Computed values

Crystal; Space group; System; Method; Remark; Rh–F nearest-neighbour bond length for charge 0 [Å]; off-center displacement of Rh (charge state 0) [Å]; Rh–F nearest-neighbour bond length for charge -1 [Å]; off-center displacement of Rh (charge state -1) [Å]; Rh–F nearest-neighbour bond length for charge -2 [Å]; off-center displacement of Rh (charge state -2) [Å]
α-AlF₃; R3̄c; Rh_Al; DD-RSH-CAM; this charge state isn't settled; 1.92; 0.00; 1.99; 0.00; 2.19; 0.00